Computed values

* B2Al2NP3 [C2]: HSE06 conduction-band effective mass 0.29 m_e
* Cd4Zn4S5Se3 [P3m1]: r2SCAN mean atomic volume 23.6 Å3/atom
* ordered Mg0.5Cd0.5O [R-3m]: SevenNet-0 (machine-learned potential) mean atomic volume 11.7 Å3/atom
* ordered Cu2SiS2Te0.5Se0.5 [Cm]: HSE06 mean atomic volume 19.8 Å3/atom
* TaGa2Al [I-4m2]: r2SCAN D_calc 9.282 g cm⁻³, mean nearest-neighbour (NN) spacing 2.682 Å, lattice parameter a 3.792 Å, lattice parameter c 8.641 Å, ⟨d⟩ from the Ta site to its 12 NNs 2.810 Å
* InGa5BAs7 [R3m], -3% uniaxial strain along [0001]: PBEsol lowest zone-centre optic mode frequency (negative when imaginary) 31.40 cm-1
* InB4N5 [Imm2], under 4.5 GPa: DSH (remark: doubtful: differences from other cells or methods may come from unequal k-meshes, smearings or other settings) calculated band gap 3.77 eV
* YGaSe3 [P3m1]: MACE-MPA-0+D3(BJ) (machine-learned potential) G_VRH 15.05 GPa, VRH Young's modulus 38.72 GPa, C11 66.57 GPa, C12 25.05 GPa, C13 18.12 GPa, C33 33.98 GPa
* CuAu-ordered CuInS2 [P-4m2], +2% (100) biaxial strain: r2SCAN (remark: doubtful) lowest zone-centre optic mode frequency (negative when imaginary) 66.67 cm-1
* KSi [P3m1]: vdW-DF-cx E_form 0.00 eV per atom
* CsK3AuCl3 [Pm-3m]: MACE-MPA-0 (machine-learned potential) bulk modulus K 17 GPa
* AuCu3 [P63/mmc], on the lattice of PdCu3: r2SCAN calculated band gap 0.00 eV; vs measured: unstrained AuCu3 (Fm-3m): band gap 0 eV (a metal, no gap)
* Zr3STe3Se2 [P1]: rVV10 D_calc 5.436 g cm⁻³, mean nearest-neighbour (NN) spacing 2.725 Å, lattice parameter a 6.752 Å, length of lattice vector b 6.754 Å, lattice parameter c 7.545 Å, ⟨d⟩ from the Zr site to its 6 NNs 2.810 Å
* Sc6GaN7 [R-3]: EV93 ⟨ε∞⟩ 10.11, directionally averaged long-wavelength refractive index 3.179
* Ca2ScAuO6 [Fm-3m]: RPA@r2SCAN E_form -2.15 eV per atom
* Ba2AlSbO6 [Fm-3m]: r2SCAN E_form -2.70 eV per atom
* Si7C [P-4m2]: r2SCAN+D3(BJ) N(E) within ~0.2 eV of EF 0.025 states/eV per atom
* ordered Na0.5Li0.5CuS [Imm2]: HSE12s calculated band gap 1.87 eV
* Ba3OS2 [P-3m1]: HSE06 calculated band gap 3.08 eV
* PtZn2 [I4/mmm], in the PtAu2 lattice: SCAN (remark: doubtful) average band velocity magnitude at EF 9.433 10⁵ m/s
* CuNb2S5O [P1], +4.5% uniaxial strain along [010]: r2SCAN mean atomic volume 21.7 Å3/atom
* SiP [R-3m], -2% (0001) biaxial strain: r2SCAN+D3(BJ) lattice strain Δd/d0 of the (0001) planes 0.897 %
* MgZrIrIn [F-43m]: r2SCAN (remark: without LO-TO splitting) highest phonon wavenumber at q = 0 (without LO–TO splitting) 293 cm-1
* Ga3AlN3As [Pm], +2.4% (001) biaxial strain, out-of-plane dimension fixed: vdW-DF-cx N(E) within ~0.2 eV of EF 0.050 states/eV per atom